DFT results

When mobile holes (h⁺) in Ca4Mg4Fe3H22 in P-43m is calculated with HSE06 + SOC (remark: The holes are so heavy that they may hop rather than move in bands, which the calculation assumes), the S at carrier concentration 1e+18 cm⁻³ and T = 600 K is 904 uV/K, the S at carrier concentration 1e+19 cm⁻³ and T = 600 K is 705 uV/K, the S at carrier concentration 1e+20 cm⁻³ and T = 600 K is 507 uV/K and the S at carrier concentration 1e+21 cm⁻³ and T = 600 K is 310 uV/K.